## Mo2 W1 (P-3m1), (0001) facet, 8.2 Å film
DFT (LDA) results
density of states within about 0.2 eV of the Fermi level: 0.836 states/eV per atom

## rock-salt scandium phosphide, (110) facet, 9.3 Å film
DFT (r2SCAN) results
density of states within about 0.2 eV of the Fermi level: 0.296 states/eV per atom

## molybdenum, (110) facet, 15.5 Å film
DFT (PBEsol) results
density of states within about 0.2 eV of the Fermi level: 0.732 states/eV per atom

## Mo1 Si4 W1 (C2/m), (100) facet, 15.6 Å film
DFT (PBE) results
density of states within about 0.2 eV of the Fermi level: 0.294 states/eV per atom

## NbTaMo2 (Fm-3m), (110) surface, 4.5 Å film
DFT (PBE) results
density of states within about 0.2 eV of the Fermi level: 1.422 states/eV per atom

## Pd1 Pt1 Si1 (F-43m), (110) facet, 6.1 Å film
DFT (PBE) results
density of states within about 0.2 eV of the Fermi level: 0.233 states/eV per atom

## CrB4 (Immm)
DFT (r2SCAN) results
density of states within about 0.2 eV of the Fermi level: 0.090 states/eV per atom

## C49 titanium disilicide, (001) facet, 9.0 Å film
DFT (LDA) results
density of states within about 0.2 eV of the Fermi level: 0.342 states/eV per atom

## Ta2TiC3 (Immm), (001) surface, 18.7 Å film
DFT (PBEsol) results
density of states within about 0.2 eV of the Fermi level: 0.332 states/eV per atom

## CuPt (P4/mmm), (110) surface, 9.8 Å film
DFT (LDA) results
remark: doubtful
density of states within about 0.2 eV of the Fermi level: 0.969 states/eV per atom

## LiYGa4 (P-6m2)
DFT (PBEsol) results
density of states within about 0.2 eV of the Fermi level: 0.101 states/eV per atom

## InAlNSb (P3m1)
DFT (LDA) results
density of states within about 0.2 eV of the Fermi level: 0.245 states/eV per atom

## fluorite-type platinum dialuminide, (110) facet, 12.6 Å film
PW91 results
remark: doubtful
density of states within about 0.2 eV of the Fermi level: 0.393 states/eV per atom

## Ag2 Li1 (P2/m), (001) facet, 13.5 Å film
DFT (r2SCAN) results
density of states within about 0.2 eV of the Fermi level: 0.293 states/eV per atom

## hcp indium, (0001) facet, 10.5 Å film
DFT (PBEsol) results
density of states within about 0.2 eV of the Fermi level: 0.350 states/eV per atom

## Mo1 W1 (Pmm2), (010) facet, 20.0 Å film
DFT (r2SCAN) results
density of states within about 0.2 eV of the Fermi level: 0.597 states/eV per atom